Simulation summary

ZrNbW4Cr2N4 in I4mm by SevenNet-0 (machine-learned potential) → vt (polycrystal) 2.722 km/s, Debye characteristic temperature from elastic data 401.5 K
CaCu3Si2Ge2O12 in C2/m by r²SCAN → vt (polycrystal) 5.238 km/s, Debye characteristic temperature from elastic data 835.4 K
RaMnSbF in P4/nmm by PBEsol (remark: not the ground state) → vt (polycrystal) 1.511 km/s, Debye characteristic temperature from elastic data 173.9 K
ordered Cd0.5Hg0.25Mg0.125Zn0.125Te in P1 by PET-OMat-S+D3(BJ) (machine-learned potential) → vt (polycrystal) 1.454 km/s, Debye characteristic temperature from elastic data 150.8 K
W3PN2 in R32 by PBEsol → vt (polycrystal) 1.916 km/s, Debye characteristic temperature from elastic data 284.4 K
RuPd3SiGe3 in Pm by PET-MAD-S 1.6 (machine-learned potential) → vt (polycrystal) 2.186 km/s, Debye characteristic temperature from elastic data 293.8 K
AgHg2GaSe2S2 in Fmm2 by r²SCAN → vt (polycrystal) 1.544 km/s, Debye characteristic temperature from elastic data 176.4 K
Zr2CoRh2Ni3 in F222 by PET-OMat-S (machine-learned potential) → vt (polycrystal) 3.017 km/s, Debye characteristic temperature from elastic data 416.4 K
CoAu2AgIn in P3m1 by PBEsol → vt (polycrystal) 1.363 km/s, Debye characteristic temperature from elastic data 175.8 K
CdZn2Te3 in Imm2 by PBEsol → vt (polycrystal) 1.860 km/s, Debye characteristic temperature from elastic data 199.8 K
ordered Hg0.75Cd0.25Se0.25S0.25Te0.5 in Pm by Stillinger-Weber (force field) → vt (polycrystal) 1.558 km/s, Debye characteristic temperature from elastic data 167.7 K
ordered BaGaAlSe2.5S1.5 in P1 by PBEsol → vt (polycrystal) 2.020 km/s, Debye characteristic temperature from elastic data 223.4 K
InAl4P5 in I-4 by PBEsol → vt (polycrystal) 3.812 km/s, Debye characteristic temperature from elastic data 456.0 K
ScTi2Co3 in P4/mmm by PBEsol → vt (polycrystal) 2.781 km/s, Debye characteristic temperature from elastic data 392.0 K
ordered Cs0.5Rb0.5CdSb0.25As0.75 in I4mm by PBEsol → vt (polycrystal) 1.522 km/s, Debye characteristic temperature from elastic data 160.2 K
YScVAsO8 in I-4m2 by PBEsol → vt (polycrystal) 3.558 km/s, Debye characteristic temperature from elastic data 513.6 K
SrLa2Al2Ge4 in Cm by PET-OMAD-S (machine-learned potential) → vt (polycrystal) 2.188 km/s, Debye characteristic temperature from elastic data 256.8 K
Cr4FeIr4 in Imm2 by PBEsol → vt (polycrystal) 3.318 km/s, Debye characteristic temperature from elastic data 474.8 K
Ca3Bi3As2PSe3 in Cm by PBEsol → vt (polycrystal) 2.359 km/s, Debye characteristic temperature from elastic data 263.3 K
ZrTi5Ge3 in Amm2 by SevenNet-l3i5 (machine-learned potential) → vt (polycrystal) 2.539 km/s, Debye characteristic temperature from elastic data 329.5 K
RbCdSbBr2Cl4 in C2 by PBEsol → vt (polycrystal) 1.156 km/s, Debye characteristic temperature from elastic data 119.8 K
Sr4PSbCl2 in P2/m by PBEsol → vt (polycrystal) 2.097 km/s, Debye characteristic temperature from elastic data 220.1 K
PbCd3Se2S2 in Cm by PBEsol → vt (polycrystal) 1.434 km/s, Debye characteristic temperature from elastic data 160.1 K, hole effective mass (harmonic mean over directions) 0.740 m0
FePt4Ni4 in I4/mmm by PBEsol → vt (polycrystal) 2.591 km/s, Debye characteristic temperature from elastic data 370.1 K
Pd6NiAg2Sn3 in C2/m by SevenNet-l3i5 (machine-learned potential) → vt (polycrystal) 1.828 km/s, Debye characteristic temperature from elastic data 240.2 K
Ca2TiPb3O10 in P-1 by MACE-MPA-0+D3(BJ) (machine-learned potential) → vt (polycrystal) 2.444 km/s, Debye characteristic temperature from elastic data 339.2 K
Mg2Y2Ag3Au in I4mm by MACE-MPA-0 (machine-learned potential) → vt (polycrystal) 1.858 km/s, Debye characteristic temperature from elastic data 223.1 K
YSc2WHf3N8 in C2/m by MACE-MPA-0 (machine-learned potential) → vt (polycrystal) 3.832 km/s, Debye characteristic temperature from elastic data 546.7 K
ordered CaZn0.5Cd0.5As0.75P0.25 in Pm by MACE-MPA-0 (machine-learned potential) → vt (polycrystal) 2.139 km/s, Debye characteristic temperature from elastic data 245.2 K
Zr4VCN4 in I4mm by PBEsol → vt (polycrystal) 4.750 km/s, Debye characteristic temperature from elastic data 696.5 K
ordered Cu2ZnSn0.5Ge0.5Se4 in Amm2 by MACE-MPA-0 (machine-learned potential) → vt (polycrystal) 2.015 km/s, Debye characteristic temperature from elastic data 235.7 K
TiCuAu8 in C2/m by EAM (force field) → vt (polycrystal) 1.321 km/s, Debye characteristic temperature from elastic data 174.4 K